DFT results

compound & space group & case & functional & remark & result \\
\hline
α-Al$_{2}$O$_{3}$ & R$\bar{3}$c, No. 167 & complex of Ga incorporated on the Al sublattice and an Al vacancy defect, charge -1, spin 1, about C1 symmetry, nucleus: O with 4 Al at 1.86 to 2.01 Å, 2.5 Å from the atom with the most spin & HSE & - & ¹⁷O A$_{iso}$ -8.05 MHz; uniaxial hyperfine constant b of the oxygen-17 nucleus (A∥ = a + 2b) -8.89 MHz; atomic spin population (Voronoi partitioning) 0.100 electrons; s-orbital spin population in the atom's PAW sphere 0.003 electrons; site-projected net spin of p character (PAW sphere) 0.090 electrons \\
HfZrO$_{4}$ (hafnium zirconium oxide) & Pc, No. 7 & complex of Al incorporated on the Hf sublattice and Sc incorporated on the Hf sublattice, polar orthorhombic phase, Hf and Zr in alternate (001) planes, charge -1, spin 1/2, about C1 symmetry, nucleus: O with 1 Al at 1.91 Å, 1 Zr at 2.33 Å and 1 Sc at 2.58 Å, with the most spin & DD-PBE0 on HSE06 geometries & this charge is never the stable one & ¹⁷O A$_{iso}$ -43.6 MHz; uniaxial hyperfine constant b of the oxygen-17 nucleus (A∥ = a + 2b) -115 MHz; electric quadrupole interaction constant eQV_zz/h of O-17 -12.3 MHz; atomic spin population (Voronoi partitioning) 0.751 electrons \\
monoclinic HfO$_{2}$ & - & complex of W incorporated on the Hf sublattice and the O self-interstitial, charge +1, spin 1/2, about C1 symmetry, nucleus: O with 1 O at 2.03 Å and 3 Hf at 2.09 to 2.19 Å, 2.03 Å from the atom with the most spin & HSE & this charge is never the stable one & ¹⁷O A$_{iso}$ -50.1 MHz; uniaxial hyperfine constant b of the oxygen-17 nucleus (A∥ = a + 2b) -67.6 MHz; electric quadrupole interaction constant eQV_zz/h of O-17 -4.14 MHz; asymmetry parameter of the electric-field-gradient (EFG) tensor 0.32; atomic spin population (Voronoi partitioning) 0.398 electrons; s-orbital spin population in the atom's PAW sphere 0.009 electrons \\
monoclinic ZrO2 & P21/c & Pb on Zr's site, charge -1, spin 1/2, about C1 symmetry, nucleus: O with 3 Zr at 2.13 to 2.23 Å and 1 Pb at 2.38 Å, 2.38 Å from the atom with the most spin & HSE & this charge is never the stable one & ¹⁷O A$_{iso}$ -33.4 MHz; uniaxial hyperfine constant b of the oxygen-17 nucleus (A∥ = a + 2b) -10.8 MHz; electric quadrupole interaction constant eQV_zz/h of O-17 -0.94 MHz; asymmetry parameter of the electric-field-gradient (EFG) tensor 0.42; atomic spin population (Voronoi partitioning) 0.072 electrons; s-orbital spin population in the atom's PAW sphere 0.004 electrons \\
β-Ga2O3 & C2/m & Be on Ga's site next to In on Ga's site, charge 0, spin 1/2, on the Ga site with 4 O at a mean 1.84 Å and the Ga site with 6 O at a mean 2.00 Å, about C1 symmetry, nucleus: O with 1 Be at 1.61 Å and 2 Ga at 1.83 to 1.94 Å, 2.55 Å from the atom with the most spin & HSE & - & ¹⁷O A$_{iso}$ -7.79 MHz; uniaxial hyperfine constant b of the oxygen-17 nucleus (A∥ = a + 2b) -9.18 MHz; electric quadrupole interaction constant eQV_zz/h of O-17 5.25 MHz; asymmetry parameter of the electric-field-gradient (EFG) tensor 0.44; atomic spin population (Voronoi partitioning) 0.051 electrons; s-orbital spin population in the atom's PAW sphere 0.001 electrons \\
alpha-quartz GeO2 & P3121 & Y on Ge's site, charge +2, spin 3/2, about C1 symmetry, nucleus: O with 2 Ge at 1.75 to 1.76 Å, 5.41 Å from the atom with the most spin & DD-PBE0 on HSE06 geometries & a lower, rearranged state exists; a state with opposed spins is lower; the ground state is unsure & ¹⁷O A$_{iso}$ -4.54 MHz; uniaxial hyperfine constant b of the oxygen-17 nucleus (A∥ = a + 2b) -1.23 MHz; electric quadrupole interaction constant eQV_zz/h of O-17 -7.24 MHz; atomic spin population (Voronoi partitioning) 0.019 electrons \\
zircon-type HfSiO$_{4}$ & - & Bi incorporated on the Hf sublattice, charge 0, spin 1/2, about D2d symmetry, nucleus: O with 1 Si at 1.62 Å and 2 Hf at 2.09 to 2.29 Å, 4.57 Å from the atom with the most spin, mean of 4 alike & r²SCAN on HSE06 geometries & in a test radical the isotropic part was over 25% off the all-electron value & ¹⁷O A$_{iso}$ -6.75 MHz; uniaxial hyperfine constant b of the oxygen-17 nucleus (A∥ = a + 2b) -3.10 MHz \\
rutile TiO$_{2}$ & P4$_{2}$/mnm, No. 136 & Ni incorporated on the Ti sublattice, charge -2, spin 1, about D2h symmetry, nucleus: O with 2 Ti at 1.86 to 1.87 Å and 1 Ni at 2.05 Å, 2.05 Å from the atom with the most spin, mean of 4 alike & DD-PBE0 on HSE06 geometries & - & ¹⁷O A$_{iso}$ -19.1 MHz; uniaxial hyperfine constant b of the oxygen-17 nucleus (A∥ = a + 2b) -4.23 MHz; electric quadrupole interaction constant eQV_zz/h of O-17 1.58 MHz; atomic spin population (Voronoi partitioning) 0.043 electrons \\
hexagonal La2O3 & P-3m1 & Sn on La's site, charge -2, spin 1/2, about C1 symmetry, nucleus: O with 1 Sn at 2.31 Å and 3 La at 2.31 to 2.45 Å, 2.31 Å from the atom with the most spin, mean of 2 alike & r²SCAN on HSE06 geometries & this charge is never the stable one; in a test radical the isotropic part was over 25% off the all-electron value & ¹⁷O A$_{iso}$ -23.5 MHz; uniaxial hyperfine constant b of the oxygen-17 nucleus (A∥ = a + 2b) -9.74 MHz \\
zircon (ZrSiO$_{4}$) & - & complex of Al incorporated on the Si sublattice and Al incorporated on the Si sublattice, charge -1, spin 1/2, about Cs symmetry, nucleus: O with 1 Si at 1.63 Å and 2 Zr at 2.13 to 2.32 Å, 2.79 Å from the atom with the most spin, mean of 2 alike & PBEsol on HSE06 geometries & this charge is never the stable one & ¹⁷O A$_{iso}$ -2.59 MHz; uniaxial hyperfine constant b of the oxygen-17 nucleus (A∥ = a + 2b) -6.19 MHz; atomic spin population (Voronoi partitioning) 0.038 electrons \\
alpha-quartz SiO$_{2}$ & P3$_{2}$21, No. 154 & Te incorporated on the O sublattice, charge +1, spin 1/2, about C1 symmetry, nucleus: O with 2 Si at 1.62 to 1.63 Å, 3.12 Å from the atom with the most spin & HSE & - & ¹⁷O A$_{iso}$ -22.5 MHz; uniaxial hyperfine constant b of the oxygen-17 nucleus (A∥ = a + 2b) -5.00 MHz; electric quadrupole interaction constant eQV_zz/h of O-17 -5.40 MHz; asymmetry parameter of the electric-field-gradient (EFG) tensor 0.32; atomic spin population (Voronoi partitioning) 0.046 electrons; s-orbital spin population in the atom's PAW sphere 0.003 electrons \\
MgO (magnesium oxide) & Fm$\bar{3}$m, No. 225 & complex of B incorporated on the Mg sublattice and N incorporated on the O sublattice, charge -1, spin 1/2, about Cs symmetry, nucleus: O with 1 B at 1.50 Å and 5 Mg at 2.10 to 2.35 Å, 1.5 Å from the atom with the most spin & HSE & this charge is never the stable one & ¹⁷O A$_{iso}$ -95.1 MHz; uniaxial hyperfine constant b of the oxygen-17 nucleus (A∥ = a + 2b) -7.72 MHz; electric quadrupole interaction constant eQV_zz/h of O-17 -3.89 MHz; asymmetry parameter of the electric-field-gradient (EFG) tensor 0.52; atomic spin population (Voronoi partitioning) 0.055 electrons; s-orbital spin population in the atom's PAW sphere 0.010 electrons \\
wurtzite ZnO & P63mc & Ag on Zn's site next to Ga on Zn's site, charge +1, spin 1/2, about C1 symmetry, nucleus: O with 3 Zn at 1.97 to 1.99 Å and 1 Ag at 2.15 Å, 2.15 Å from the atom with the most spin & PBEsol on HSE06 geometries & - & ¹⁷O A$_{iso}$ -33.9 MHz; uniaxial hyperfine constant b of the oxygen-17 nucleus (A∥ = a + 2b) -27.7 MHz; electric quadrupole interaction constant eQV_zz/h of O-17 -2.65 MHz; atomic spin population (Voronoi partitioning) 0.175 electrons \\